Simulation summary

We ran r2SCAN meta-GGA on an In atom (bonded to 5 O; 3.16 Å from the defect) at an O vacancy (charge 0; the missing O was bonded to 1 In, 1 Ga and 1 Zn; nearest metals Ga at 1.5 Å, Zn at 1.6 Å, In at 2.1 Å, In at 3.2 Å and In at 3.4 Å) in amorphous phase of In-Ga-Zn-O with 4:2:3 cation stoichiometry (remark: not checked against measurements; a learned potential made the glass; with the core hole its sign may differ) and found that its In 1s BE shift (initial state only) vs. mean In BE of the defect-free film is 0.05 eV and its In 1s BE shift (initial state only, same atom, defective minus pristine) is 0.07 eV.
When Sn adatom on free-standing 1L 1H-WS2 with one V_W point defect (adsorption site, 80-atom periodic sheet) is calculated with r2SCAN+rVV10, the highest occupied eigenvalue aligned to the electrostatic vacuum potential on the atom's side is -5.22 eV and the E_LUMO vs. vacuum level on the side with the atom is -4.81 eV.
We ran optB88-vdW//r2SCAN+rVV10 on the reaction O-H* + Ru(tmm)(CO)3 → O-Ru(CO)3(tmm·H)* (Ru(tmm)(CO)3 = tricarbonyl(trimethylenemethane)ruthenium) on dehydrated a-SiO2 (1.4 free OH nm⁻², strained and exposed Si) (lateral cell area: 1.45 nm²) (remark: r2SCAN+rVV10 missed its lab check on barriers; a lower path may exist; one patch of a glass that a learned potential made; the saddle covers only part of the step; the saddle may be that of another motion; the slab has a lower form) and found that its activation energy from the adsorbed state is 0.84 eV and its apparent activation energy relative to the separated reactants is -0.05 eV.
When Ta2N (ditantalum nitride) (#164) is calculated with r2SCAN + Boltzmann transport (remark: this method missed its lab check), the electron-phonon resistivity at 373 K along [100] is 29.4 micro-ohm cm, the c-axis phonon-limited resistivity at 373 K is 16.7 micro-ohm cm and the orientationally averaged phonon-limited resistivity at 373 K is 23.4 micro-ohm cm.
When a Si atom (bonded to 4 O at 1.59 to 1.65 Å; 4.1 Å into the amorphous SiO2 from the electrode's outer plane) in a stack of a-HfO2/a-SiO2 between TiN(001) electrodes with 1.7 extra O atoms per nm² is calculated with r2SCAN meta-GGA (remark: one small model of the interface), the Bader charge on Si in the ground state is 3.35 e and the increase in electron population on the core-hole atom from states within about 1 eV of the Fermi energy is 0.00.
We ran LAK on r2SCAN geometries on an O atom (bonded to 1 In and 2 Ga; 3.26 Å from the defect) at an O vacancy (charge 0; the missing O was bonded to 1 In and 2 Ga; nearest metals In at 1.5 Å, Ga at 1.8 Å, Ga at 2.5 Å, Ga at 3.4 Å and Ga at 3.7 Å) in a-In-Ga-O (cation ratio In:Ga = 1:5) (remark: such values missed their lab check; a learned potential made the glass) and found that its oxygen-17 quadrupolar coupling C_Q is 4.93 MHz.
We ran ωB97M-V/C-PCM//B3LYP-D4 on the aqueous cleavage of the In-As bond of InCl2(H2O)-AsH2 (a cluster model of InAs) by HBr (3 further explicit waters, etchant at 1 mol/L, its parts already together, a path on which the metal first binds the new group) (remark: this method missed its lab check; the metal has fewer neighbors than in many solids, so may react far more easily than its film; the metal may hold too few waters; ωB97M-V's barriers on metals are below measured ones) and found that its Gibbs free energy of activation ΔG‡ at 25 °C for the greatest climb from the reactants or any previously reached minimum is 56.0 kJ mol⁻¹ and its common logarithm of the transition-state theory (TST) rate per bond per second with 1 molar pre-associated etchant at 25 °C is 3.0.
We ran r2SCAN+rVV10 on a Ru atom (bonded to 10 C) of intact adsorbed (2,4-dimethylpentadienyl)(ethylcyclopentadienyl)ruthenium on hydroxylated monoclinic HfO2(-111), with 2.3 terminal OH and 2.3 bridging OH per nm² (coverage 0.76 per nm²) and found that its distance from Ru to its nearest bonded C neighbour is 2.15 Å, its longest Ru–C bond length is 2.26 Å and its z − z(top heavy atom of the adsorbate-free surface) is 2.9 Å.
We ran r2SCAN+rVV10 on SiMe3(NMe2) adsorbed on bare AlN(10-10) (coverage 1.08 × 10¹⁴ cm⁻², molecular state) (remark: at best metastable, as a reacted form is lower in r2SCAN+rVV10) and found that its surface distortion energy is 0.34 eV, its deformation energy of the adsorbate is 0.45 eV, its interaction term of the adsorption energy, with adsorbate and surface in their deformed geometries is -2.69 eV and its E_ads,nl (nonlocal dispersion part of the adsorption energy) is -0.55 eV.
When interstitial F in a stack of amorphous HfO2 between TiN(001) electrodes (1.7 Å from the electrode's outer plane at interface 1, 8.6×10¹³ per cm²) is calculated with HSE06 hybrid DFT (remark: one site in one model; includes a wider rearrangement of the stack; not checked against measurements), the formation energy with the electron reservoir at the electrode Fermi level and F2 molecules as the atomic reservoir is -4.13 eV.
We ran ωB97X-D3(BJ) on gaseous Ru(CO)3(N2)⁺ (doublet, cation of: tricarbonyl(dinitrogen)ruthenium) and found that its ∠(C–Ru–N)_max is 180 deg.
When gaseous Ir(C2H4)⁻ (singlet, anion of: (ethylene)iridium) is calculated with r2SCAN-D4//ωB97X-D3(BJ) (remark: a ground state's spin is unsure), the ΔE_elec(triplet − singlet) is 0.24 eV.
We ran r2SCAN+rVV10//rev-vdW-DF2 on the reaction MoCl4* + Zn* → MoCl3* + ZnCl* on Mo(110) precovered with 14.3 Zn per nm² (1.12 nm² cell) (remark: the same calculation in rev-vdW-DF2 missed its lab check on clean surfaces' barriers) and found that its ETS − EIS, with the reactants adsorbed separately as the initial state is 0.79 eV.
When an In atom (bonded to 6 O; 2.78 Å from the defect) at an O vacancy holding one H (charge -1; as H on metal; the missing O was bonded to 3 In and 1 Ga; nearest metals Ga at 1.6 Å, In at 2.2 Å, In at 2.4 Å, In at 2.5 Å and Ga at 3.4 Å) in amorphous phase of In-Ga-Zn-O with 2:1:2 cation stoichiometry is calculated with r2SCAN meta-GGA (remark: not checked against measurements; a learned potential made the glass; it may ionize in a larger cell; metals trap two of the electrons, and in HSE06 such forms are almost never as stable as charge +1; includes a lasting rearrangement of the glass; without the cell's charged background, about 0.2 eV higher per unit of positive charge; with the core hole its sign may differ), the In 1s BE shift (initial state only) vs. mean In BE of the defect-free film is 0.09 eV and the In 1s BE shift (initial state only, same atom, defective minus pristine) is 0.01 eV.
When the gas-phase reaction Mo(iPr-amd)3 + NH3 → Mo(NH2)(iPr-amd)2 + HiPr-amd (iPr-amd: N,N'-diisopropylacetamidinato) is calculated with r2SCAN-D4//PBE0-D3(BJ) (remark: not checked against measurements; a ground state's spin is unsure), the enthalpy change of the reaction at 298 K is 110.4 kJ mol⁻¹.
When Cu2CaSi2 (#139) is calculated with RPBE (remark: not checked against measurements), the areal ballistic conductance for transport normal to the (001) plane is 0.671 ×10¹⁵ S/m², the areal ballistic conductance for transport normal to the (100) plane is 0.540 ×10¹⁵ S/m², the areal ballistic conductance for transport normal to the (110) plane is 0.537 ×10¹⁵ S/m², the areal ballistic conductance for transport normal to the (101) plane is 0.571 ×10¹⁵ S/m², the areal ballistic conductance for transport normal to the (111) plane is 0.551 ×10¹⁵ S/m² and the average Sharvin conductance per unit area over all plane orientations is 0.593 ×10¹⁵ S/m².
When the product complex of the gas-phase ligand exchange Ga(C2H5)3 + AlH3 → GaH(C2H5)2 + AlH2(C2H5) (singlet) is calculated with ωB97M-V//ωB97X-D3(BJ) (remark: not checked against measurements), the relative enthalpy at 298 K (vs. separated reactants) is -129.7 kJ mol⁻¹.
When the reaction CH3* → CH2* + H* on Al-terminated RuAl(100) precovered with 7.4 CH3 per nm² (simulation cell of 1.07 nm² in the surface plane) is calculated with harmonic transition-state theory on rev-vdW-DF2 (remark: this method missed its lab check on clean surfaces' barriers; the layer rearranges into a higher form than its reference, and a lower one may exist), the log10 k_fwd (s⁻¹) at 200 °C is -1.4, the log10 k_fwd (s⁻¹) at 300 °C is 1.1 and the log10 k_fwd (s⁻¹) at 400 °C is 2.9.
When Ag2Sr3 (#148) (r2SCAN lattice parameters and atomic positions) is calculated with r2SCAN meta-GGA, the ρ₀λ product along a (constant mean free path approximation) is 34.7 ×10⁻¹⁶ Ω m², the (ρ₀λ)_c, constant mean free path is 25.2 ×10⁻¹⁶ Ω m² and the resistivity times electron mean free path (same λ for all states, from the directional mean of the conductivity) is 30.8 ×10⁻¹⁶ Ω m².
We ran r2SCAN meta-GGA on interstitial hydrogen in amorphous indium gallium zinc oxide (In:Ga:Zn = 1:1:2) (H attached to both Ga (1.56 Å) and Zn (2.06 Å), 2.29 Å from the closest O, charge state q = -1) (remark: a learned potential made the glass; this method's wavenumbers just missed their lab check) and found that its highest-frequency H vibrational mode (harmonic) is 1982 1/cm and its QB(H) is -0.42 e.
When C on O's site next to Si on Ga's site in β-Ga2O3 (C2/m) (in its lowest form at each charge) is calculated with HSE06 hybrid DFT (remark: the supercell may bias an open shell's anisotropy; not checked against measurements), the hydrostatic strain-induced shift in formation energy for charge state q = 0 at ΔV/V = -1.5% is -2 meV, the hydrostatic strain-induced shift in formation energy for charge state q = 0 at ΔV/V = +1.5% is 0 meV, the strain-induced shift in formation energy under -2% in-plane biaxial strain on (001), charge state q = 0 is 135 meV, the strain-induced shift in formation energy under +2% in-plane biaxial strain on (001), charge state q = 0 is -135 meV, the formation energy change ΔE_form of the defect in charge state 0 (uniaxial stress ∥ [100], -1% strain) is 8 meV and the formation energy change ΔE_form of the defect in charge state 0 (uniaxial stress ∥ [100], +1% strain) is -7 meV.
We ran ωB97M-V//ωB97X-D3(BJ) on the gas-phase dissociation CuCl(SMe2) → Cu(SMe2) + Cl (remark: not checked against measurements) and found that its BDE at 0 K is 5.00 eV.
When Ni4Au2Si7 (C2/m) (r2SCAN structure, axes b < c < a) is calculated with DFT (PBEsol), the resistivity times electron mean free path (same λ for all states, from the directional mean of the conductivity) is 24.3 ×10⁻¹⁶ Ω m².
We ran r2SCAN+rVV10//rev-vdW-DF2 on the dissociation of adsorbed cyclo[C(CH2CH3)(O)CHCHCHCH] into adsorbed EtCp and adsorbed O on the Co(0001) surface (remark: the same calculation in rev-vdW-DF2 missed its lab check) and found that its activation energy (Ea) relative to the adsorbed reactant state is 0.81 eV.
We ran rev-vdW-DF2 on BI_ads → B_ads + I_ads on the (111) surface of copper (remark: this method missed its lab check) and found that its activation energy (Ea) relative to the adsorbed reactant state is 0.67 eV.
We ran transition-state theory on r2SCAN+rVV10 on the reaction HfCl4 → HfCl3* + Cl* at a full inhibitor layer of acetylacetone (enol) (bound by Hacac → C5H7O2* + ½ H2; 2.4 per nm²) on clean Pt(111) (supercell area 1.67 nm², p_gas = 10 Pa) (remark: not checked against measurements; with estimated vibrations) and found that its log10 of the forward prefactor in s⁻¹ at 250 °C, with the adsorbed state as the initial state is 13.1 and its common logarithm of the forward reaction rate coefficient (per second, from the adsorbed state) at 250 °C is 3.8.
When a silicon vacancy defect paired with a nitrogen vacancy defect (Vac_Si–Vac_N) in β-silicon nitride (charge -3, on the N site with 3 Si at 1.73 Å, atom: Si with 4 N at 1.61 to 1.79 Å, 2.8 Å from the defect) is calculated with HSE06 ΔSCF on r2SCAN geometries (remark: such values missed their lab check; the frozen core may make Si's shifts 10 to 20% too large), the binding-energy shift of the Si 2p photoemission peak from its position in the defect-free material is -2.41 eV.
We ran r2SCAN+rVV10 on initially clean bixbyite In2O3(111) after adsorption of 10.1 HBr/nm² (lateral cell area of 1.78 nm²) (remark: a rebuilt layer, which a real surface needn't reach; from a provisional projection) and found that its mean pre-modification ICOHP of the unbroken back bonds to O for a lifted surface In atom that binds 4 added Br is -3.93 eV and its mean ICOHP of unbroken In–O backbonds after surface modification (lifted surface In bound to 4 added Br) is -2.69 eV.
When Mg substituting for Ni at the (110) twin boundary in MnP-type NiSi (substituting on the most open Ni site, one solute atom per 0.68 nm²) is calculated with r2SCAN meta-GGA (remark: not checked against measurements), the segregation energy relative to a substitutional site in bulk NiSi (negative = favorable segregation) is -0.86 eV.
We ran scalar-relativistic LDA on a pair of neutral Ge and Ag atoms in vacuum (lowest state found, impact parameter b = 0, vs. Ecm) (remark: not checked against measurements) and found that its distance of closest approach at 1 eV is 1.798 Å, its distance of closest approach at 3 eV is 1.715 Å, its distance of closest approach at 10 eV is 1.553 Å, its distance of closest approach at 30 eV is 1.351 Å, its distance of closest approach at 100 eV is 1.105 Å and its distance of closest approach at 300 eV is 0.875 Å.
When a Ga atom (neighbours O at 1.88, 1.92, 1.97 and 2.05 Å; H at 1.63 Å; nearest metal Zn at 2.97 Å; 1.63 Å from the defect) at an O vacancy holding one H (charge -1; as H on metal; the missing O was bonded to 2 Ga and 1 Zn; nearest metals In at 2.0 Å, In at 2.1 Å, In at 2.4 Å, Ga at 2.8 Å and Ga at 3.5 Å) in amorphous InGaZnO4 is calculated with LAK on r2SCAN geometries (remark: such values missed their lab check; a learned potential made the glass; it may ionize in a larger cell; metals trap two of the electrons, and in HSE06 such forms are almost never as stable as charge +1), the ⁷¹Ga quadrupole coupling constant (C_Q) is -25.9 MHz and the EFG asymmetry parameter η is 0.30.
When the gas-phase dissociation Rh(EtCp)2⁺ → Rh(EtCp)⁺ + EtCp is calculated with ωB97M-V//ωB97X-D3(BJ) (remark: not checked against measurements), the ΔE of dissociation at 0 K is 5.46 eV.